Calculated properties

[r²SCAN] rhombohedral AlGa2Ni4Zr in R-3m: EFG V_zz (Zr) = -4.90 ×10²¹ V/m², electric field gradient asymmetry η at the zirconium nucleus = 0.00, absolute value of eQV_zz/h at the zirconium nucleus = 20.8 MHz, Zr NQR frequency ν_NQR (highest line) = 6.25 MHz, EFG V_zz (Ga) = 6.31 ×10²¹ V/m², electric field gradient asymmetry η at the gallium nucleus = 0.00
[r²SCAN] cubic CuPtScSn in F-43m: Fermi-level DOS projected onto Sc 3d orbitals (per eV per Sc atom) = 0.57, Fermi-level DOS projected onto Pt 5d orbitals (per eV per Pt atom) = 0.19, Fermi-level DOS projected onto Cu 3d orbitals (per eV per Cu atom) = 0.083, Fermi-level DOS projected onto Sn 5s orbitals (per eV per Sn atom) = 0.021, Fermi-level DOS projected onto Sn 5p orbitals (per eV per Sn atom) = 0.22
[r²SCAN] monoclinic Ga13Zn3 in Cm: ΔH_f = 0.1 eV/atom
[r²SCAN] hexagonal AcHS in P63/mmc: electron occupation of the 6d subshell per actinium atom = 1.8, electron occupation of the 5f subshell per actinium atom = 0.5, normalized first moment of the occupied Ac 5f projected density of states about the VBM = -1.51 eV, electron occupation of the 1s subshell per hydrogen atom = 1.1, normalized first moment of the occupied H 1s projected density of states about the VBM = -1.27 eV, electron occupation of the 3p subshell per sulfur atom = 4.6
[r²SCAN+U] trigonal BiCrO6Os in P-31c: ΔH_f = -1.6 eV/atom
[HSE06] monoclinic Ba2Cd2Sb4Th in C2/m: theoretical E_gap = 0.3 eV
[HSE06] orthorhombic BaBi2CaMg in Cmc21: theoretical direct gap E_g^dir = 0.91 eV, theoretical E_g (with SOC) = 0.11 eV, theoretical lowest direct energy gap with spin–orbit effects = 0.49 eV
[r²SCAN+rVV10] La6SbAs2Te3 in C2/m: occupied Sb 5p band center relative to the Fermi level = -2.37 eV, electron occupation of the 4s subshell per arsenic atom = 1.5, occupied As 4s band center relative to the Fermi level = -10.60 eV, electron occupation of the 4p subshell per arsenic atom = 3.8, occupied As 4p band center relative to the Fermi level = -2.63 eV, electron occupation of the 5s subshell per tellurium atom = 1.6
[r²SCAN] monoclinic BrF2GaO6Pb2Se2 in P21: average Bader volume of Pb = 22.3 Å³, average Bader volume of Ga = 6.8 Å³, average Bader volume of Se = 15.0 Å³, average Bader volume of Br = 33.0 Å³, average Bader volume of O = 13.9 Å³, average Bader volume of F = 14.6 Å³
[r²SCAN+U] Li4AlCr3O8 in P-1: average electron effective mass = 6.70 m_e
[r²SCAN] tetragonal Na2OSb2Ti2 in I4/mmm: electron occupation of the 3d subshell per titanium atom = 2.7, occupied Ti 3d band center relative to the Fermi level = -2.32 eV, electron occupation of the 5s subshell per antimony atom = 1.7, occupied Sb 5s band center relative to the Fermi level = -9.41 eV, electron occupation of the 5p subshell per antimony atom = 4.2, occupied Sb 5p band center relative to the Fermi level = -2.42 eV
[r²SCAN+U] monoclinic Cl7K2Np in C2/c: electron occupation of the 3p subshell per potassium atom = 6.0, normalized first moment of the occupied K 3p projected density of states about the VBM = -11.71 eV, electron occupation of the 6d subshell per neptunium atom = 2.4, electron occupation of the 5f subshell per neptunium atom = 3.6, normalized first moment of the occupied Np 5f projected density of states about the VBM = -1.66 eV, electron occupation of the 3p subshell per chlorine atom = 5.4